HgPb3Se3Te (space group R3m) by HSE06 => calculated direct band gap 1.360 eV
CdAlSbSe (space group R3m), lattice fixed to that of CdAlSbS by DD-RSH-CAM => calculated direct band gap 1.641 eV
Sr2IrH5 (space group I4mm) by N12-SX => calculated direct band gap 1.261 eV
CaLaZnTaO6 (space group Cm) by PBEsol+U => calculated direct band gap 4.205 eV
TlHfS2Cl (space group P21/m), +3% [010] uniaxial strain, lateral dimensions fixed by HSE06 => calculated direct band gap 2.289 eV
Sr6HfO8 (space group Fm-3m) by TASK => calculated direct band gap 5.737 eV
Cs3Ag3Sb2 (space group R-3m) by LDA => calculated direct band gap 1.345 eV
Cu2ScAlSe4 (space group I-42m), +1.5% biaxial strain in (001), no Poisson relaxation by BLYP => calculated direct band gap 1.047 eV